Task: estimate the r2SCAN ΔSCF result for a Zn atom (neighbours O at 1.98, 1.99 and 2.00 Å; H at 1.61 Å; nearest metal Zn at 2.71 Å; 1.61 Å from the defect) at interstitial H (charge -1; as H on metal; nearest metals Zn at 1.6 Å, In at 1.9 Å, In at 3.1 Å, In at 3.3 Å and Zn at 3.5 Å) in In-Ga-Zn oxide (amorphous, 2:1:3 metal atomic ratio) (remark: not checked against measurements; a learned potential made the glass; usually not the lowest form at this charge; without the cell's charged background, about 0.2 eV higher per unit of positive charge).
Answer: core-level Zn 2p binding-energy shift (relative to its element's mean in the defect-free film) 0.16 eV

Task: estimate the LAK ΔSCF on r2SCAN geometries result for a Zn atom (neighbours O at 1.98, 1.99, 1.99 and 2.08 Å; H at 1.83 Å; nearest metal Zn at 2.91 Å; 1.83 Å from the defect) at interstitial H (charge -1; as H on metal; nearest metals Zn at 1.8 Å, In at 1.9 Å, In at 2.3 Å, Zn at 2.8 Å and Zn at 3.2 Å) in amorphous InZnO_x (In/Zn = 1/2) (remark: not checked against measurements; a learned potential made the glass; usually not the lowest form at this charge; includes a lasting rearrangement of the glass; without the cell's charged background, about 0.2 eV higher per unit of positive charge).
Answer: core-level Zn 2p binding-energy shift (relative to its element's mean in the defect-free film) -0.13 eV

Q: What does r2SCAN ΔSCF give for a Zn atom (neighbours O at 1.99, 2.01 and 2.06 Å; H at 1.56 Å; nearest metal Zn at 2.88 Å; 1.56 Å from the defect) at interstitial H (charge -1; as H on metal; nearest metals Zn at 1.6 Å, Zn at 2.4 Å, Zn at 2.4 Å, Zn at 2.7 Å and Zn at 3.2 Å) in amorphous InZnO_x (In/Zn = 1/3) (remark: not checked against measurements; a learned potential made the glass; usually not the lowest form at this charge; includes a lasting rearrangement of the glass; without the cell's charged background, about 0.2 eV higher per unit of positive charge)?
A: The core-level Zn 2p binding-energy shift (relative to its element's mean in the defect-free film) is 0.26 eV.

Q: What does LAK ΔSCF on r2SCAN geometries give for the nearest metal to an H on metal at an O vacancy holding one H (charge -1; with two electrons trapped on metals) in In-Ga-Zn oxide (amorphous, 2:3:1 metal atomic ratio) (remark: not checked against measurements; a learned potential made the glass; without the cell's charged background, about 0.2 eV higher per unit of positive charge; some sites may ionize in a larger cell; some sites include a lasting rearrangement of the glass; most sites are probably less stable than at charge +1)?
A: The core-level Zn 2p binding-energy shift (relative to its element's mean in the defect-free film, mean over 4 sites where that is Zn) is -0.06 eV, the core-level Zn 2p binding-energy shift (relative to its element's mean in the defect-free film, lowest of 4 sites where that is Zn) is -0.50 eV and the core-level Zn 2p binding-energy shift (relative to its element's mean in the defect-free film, highest of 4 sites where that is Zn) is 0.29 eV.

Task: estimate the PBEsol ΔSCF on HSE06 geometries result for a Zn atom (bonded to 4 O at 1.93 to 2.02 Å; 3.1 Å from the defect's centre; 0.5 Å into the amorphous In3GaZn2O8 from the interface) at an O vacancy with added NH (charge +6; 0.6 Å into the amorphous In3GaZn2O8 from the interface) in a stack of a-Al2O3-coated a-In3GaZn2O8 (remark: atoms' shifts narrowly missed their lab check; one small model of the interface; includes a wider rearrangement of the stack; an unsure alignment; atoms move off their sites; the passivant doesn't stay bonded at the defect).
Answer: core-level Zn 2p binding-energy shift (relative to the same atom without the defect) 1.35 eV, initial-state part of the Zn 2p shift (relative to the same atom without the defect) 1.44 eV and final-state (screening) part of the Zn 2p shift (relative to the same atom without the defect) -0.09 eV

Task: estimate the HSE06 ΔSCF on r2SCAN geometries result for the nearest metal to an H on metal at an O vacancy holding one H (charge -1; with two electrons trapped on metals) in amorphous phase of InGaZnO4 (3 K/ps quench) (remark: not checked against measurements; a learned potential made the glass; without the cell's charged background, about 0.2 eV higher per unit of positive charge; some sites may ionize in a larger cell; some sites include a lasting rearrangement of the glass; most sites are probably less stable than at charge +1).
Answer: core-level Zn 2p binding-energy shift (relative to its element's mean in the defect-free film, mean over 14 sites where that is Zn) 0.02 eV, core-level Zn 2p binding-energy shift (relative to its element's mean in the defect-free film, lowest of 14 sites where that is Zn) -0.49 eV, core-level Zn 2p binding-energy shift (relative to its element's mean in the defect-free film, highest of 14 sites where that is Zn) 0.24 eV, core-level Zn 2p binding-energy shift (relative to its element's mean in the defect-free film, mean over the 11 sites where it's bonded to 3 O and 1 H) 0.08 eV and core-level Zn 2p binding-energy shift (relative to its element's mean in the defect-free film, mean over the 3 sites where it's bonded to 4 O and 1 H) -0.20 eV

Task: estimate the LAK ΔSCF on r2SCAN geometries result for a Zn atom (with a share of the trapped electrons; neighbours O at 1.95, 2.09 and 2.14 Å; H at 2.18 Å; nearest metal Ga at 2.47 Å; 2.08 Å from the defect) at an O vacancy holding one H (charge -1; as H on metal; the missing O was bonded to 2 Ga and 1 Zn; nearest metals Ga at 1.9 Å, Zn at 2.1 Å, Ga at 2.6 Å, Zn at 3.0 Å and Zn at 3.1 Å) in amorphous GaZnO_x (Ga/Zn = 1/1) (remark: not checked against measurements; a learned potential made the glass; metals trap two of the electrons; without the cell's charged background, about 0.2 eV higher per unit of positive charge).
Answer: core-level Zn 2p binding-energy shift (relative to its element's mean in the defect-free film) -0.06 eV

Q: What does r2SCAN ΔSCF give for a Zn atom (neighbours O at 1.94, 1.99 and 2.04 Å; H at 1.64 Å; nearest metal Zn at 2.70 Å; 1.64 Å from the defect) at an O vacancy with one H 2.1 Å away (charge -1; as H on metal; the missing O was bonded to 2 Ga and 1 Zn; the metals nearest to the vacant site are Ga at 1.4 Å, Ga at 1.4 Å, Zn at 2.1 Å, In at 3.1 Å and Zn at 3.1 Å) in In-Ga-Zn oxide (amorphous, 1:1:2 metal atomic ratio) (remark: not checked against measurements; a learned potential made the glass; metals trap two of the electrons, and in HSE06 such forms are almost never as stable as charge +1; without the cell's charged background, about 0.2 eV higher per unit of positive charge)?
A: The core-level Zn 2p binding-energy shift (relative to its element's mean in the defect-free film) is -0.18 eV.